Computed values

DFT (r2SCAN) gives Gd2Hf2O5S2 (I4/mmm) (at 600 K) a percentage ratio of third-order to harmonic forces under classical thermal sampling of 20, a percentage of the inverse lifetime of heat-carrying phonons due to four-phonon collisions of 11 and a wave-like tunneling share of κ_L in percent of 11.

DFT (r2SCAN) predicts that the strontium erbium oxide SrEr2O4 (Pnma) (at 600 K) has a percentage ratio of third-order to harmonic forces under classical thermal sampling of 21, a percentage of the inverse lifetime of heat-carrying phonons due to four-phonon collisions of 13 and a wave-like tunneling share of κ_L in percent of 20.

DFT (r2SCAN) predicts that CuGa5S8 (P-42m) (at 300 K) has a percentage ratio of third-order to harmonic forces under classical thermal sampling of 18, a percentage of the inverse lifetime of heat-carrying phonons due to four-phonon collisions of 9 and a wave-like tunneling share of κ_L in percent of 2.

DFT (r2SCAN) predicts that the lutetium titanium oxide Lu2Ti2O7 (C2/m) (at 300 K) has a percentage ratio of third-order to harmonic forces under classical thermal sampling of 15, a percentage of the inverse lifetime of heat-carrying phonons due to four-phonon collisions of 10 and a wave-like tunneling share of κ_L in percent of 6.

DFT (r2SCAN) predicts that intermetallic Pt2Al (Pnma) (at 600 K) has a percentage ratio of third-order to harmonic forces under classical thermal sampling of 27, a percentage of the inverse lifetime of heat-carrying phonons due to four-phonon collisions of 17 and a wave-like tunneling share of κ_L in percent of 18.

r2SCAN+U gives the nickel rhodium fluoride NiRhF6 (R-3) (at 600 K) a percentage ratio of third-order to harmonic forces under classical thermal sampling of 25, a percentage of the inverse lifetime of heat-carrying phonons due to four-phonon collisions of 15 and a wave-like tunneling share of κ_L in percent of 11.

DFT (r2SCAN) predicts that the strontium titanium iridium oxide SrTiIrO6 (P312) (at 600 K) has a percentage ratio of third-order to harmonic forces under classical thermal sampling of 23, a percentage of the inverse lifetime of heat-carrying phonons due to four-phonon collisions of 18 and a wave-like tunneling share of κ_L in percent of 24.

r2SCAN+U gives MnOF (C2/m) (at 600 K) a percentage ratio of third-order to harmonic forces under classical thermal sampling of 22, a percentage of the inverse lifetime of heat-carrying phonons due to four-phonon collisions of 19 and a wave-like tunneling share of κ_L in percent of 7.

r2SCAN+U gives the gallium aluminum vanadium oxide GaAl2VO6 (R3) (at 600 K) a percentage ratio of third-order to harmonic forces under classical thermal sampling of 17, a percentage of the inverse lifetime of heat-carrying phonons due to four-phonon collisions of 6 and a wave-like tunneling share of κ_L in percent of 16.

DFT (r2SCAN) predicts that Ag2SnGeS4 (Pmn2_1) (at 300 K) has a percentage ratio of third-order to harmonic forces under classical thermal sampling of 23, a percentage of the inverse lifetime of heat-carrying phonons due to four-phonon collisions of 20 and a wave-like tunneling share of κ_L in percent of 18.

r2SCAN+rVV10 predicts that In4Se3S (P6_3mc) (at 300 K) has a percentage ratio of third-order to harmonic forces under classical thermal sampling of 19, a percentage of the inverse lifetime of heat-carrying phonons due to four-phonon collisions of 15 and a wave-like tunneling share of κ_L in percent of 1.

r2SCAN+U gives the magnesium cobalt iron oxide MgCoFe4O8 (R3m) (at 600 K) a percentage ratio of third-order to harmonic forces under classical thermal sampling of 23, a percentage of the inverse lifetime of heat-carrying phonons due to four-phonon collisions of 8 and a wave-like tunneling share of κ_L in percent of 8.

r2SCAN+U predicts that WMo2O6 (P42/mnm) (at 600 K) has a percentage ratio of third-order to harmonic forces under classical thermal sampling of 21, a percentage of the inverse lifetime of heat-carrying phonons due to four-phonon collisions of 7 and a wave-like tunneling share of κ_L in percent of 5.

r2SCAN+U gives the nickel manganese tin oxide Ni2MnSnO6 (R3) (at 600 K) a percentage ratio of third-order to harmonic forces under classical thermal sampling of 20, a percentage of the inverse lifetime of heat-carrying phonons due to four-phonon collisions of 4 and a wave-like tunneling share of κ_L in percent of 5.

DFT (r2SCAN) gives the potassium nickel sulfide K2Ni3S4 (Fddd) (at 300 K) a percentage ratio of third-order to harmonic forces under classical thermal sampling of 21, a percentage of the inverse lifetime of heat-carrying phonons due to four-phonon collisions of 18 and a wave-like tunneling share of κ_L in percent of 7.

DFT (r2SCAN) predicts that the zinc aluminum sulfide Zn2Al2S5 (P2_1) (at 600 K) has a percentage ratio of third-order to harmonic forces under classical thermal sampling of 25, a percentage of the inverse lifetime of heat-carrying phonons due to four-phonon collisions of 13 and a wave-like tunneling share of κ_L in percent of 5.